DFT results

When PdAu$_2$Zn$_6$ (C2/m) is calculated with PBEsol, the DOS near E$_F$ (about ±0.2 eV) is 0.204 states/eV per atom, the isotropic shear modulus μ (Hill approximation) is 42.05 GPa, the VRH Young's modulus is 114.2 GPa, the Voigt-Reuss-Hill Poisson ratio ν$_{VRH}$ is 0.358, the longitudinal wave velocity of the polycrystalline aggregate is 4.088 km/s and the polycrystalline transverse sound velocity is 1.920 km/s. When Ba$_3$O(110) (Cmme) (9.0 Å thick film) is calculated with HSE06, the DOS near E$_F$ (about ±0.2 eV) is 0.848 states/eV per atom. We ran r²SCAN on La$_3$ZnAl$_3$Si$_2$ (P$\bar{6}$2m) and found that its DOS near E$_F$ (about ±0.2 eV) is 0.342 states/eV per atom. We ran r2SCAN+SOC on SrAu$_3$(11$\bar{2}$0) (R$\bar{3}$m) (9.3 Å thick film) and found that its DOS near E$_F$ (about ±0.2 eV) is 0.267 states/eV per atom.